DFT results

We ran PBEsol+D3(BJ) on Bi3AsS2Te4 (space group R3m) (constrained to the Bi3SbS2Te4 lattice) and found that its calculated E_g^dir is 0.287 eV.

We ran HSE on HfNbCoSi2 (space group C2/m) (+3% biaxial strain in (010), no Poisson relaxation) and found that its calculated E_gap is 0.00 eV.

We ran GGA-PBEsol on Na2ZnSiTe4 (space group I-4) (remark: doubtful: it relaxed to a cell whose proportions differ from the given one's by over 8%) and found that its formation enthalpy is -0.45 eV atom⁻¹.

When SrCoPdO6 (space group P-31m) (-1% uniaxial strain along [0001]) is calculated with optPBE-vdW (remark: doubtful: a missing or small moment may come from starting with too little spin, or none), the magnetization M is 0.22 Bohr magnetons per atom.